DFT results

Compound & Symmetry & Theory & Result \\
\hline
NbV5Sb2 & P-4m2 & r2SCAN & occupation n_4d per Nb atom 4.6; barycentre of the filled part of the Nb 4d band referenced to the Fermi energy -2.19 eV; occupation n_3d per V atom 4.1; barycentre of the filled part of the V 3d band referenced to the Fermi energy -1.43 eV; occupation n_5s per Sb atom 1.4; barycentre of the filled part of the Sb 5s band referenced to the Fermi energy -10.84 eV \\
C15H16N2O3S & P-1 & r2SCAN+rVV10 & occupation n_2p per N atom 3.7; band center ε_2p − E_VBM of occupied N states -5.92 eV; occupation n_3p per S atom 1.5; band center ε_3p − E_VBM of occupied S states -7.77 eV \\
YbBi2S4 & Pnma & r2SCAN & occupation n_3p per S atom 4.7; band center ε_3p − E_VBM of occupied S states -3.84 eV \\
C24H20N2O10Pb2 & P-1 & r2SCAN+rVV10 & occupation n_6p per Pb atom 0.9; band center ε_6p − E_VBM of occupied Pb states -3.25 eV; occupation n_2p per C atom 2.6; band center ε_2p − E_VBM of occupied C states -4.60 eV; occupation n_2p per O atom 4.7; band center ε_2p − E_VBM of occupied O states -3.49 eV \\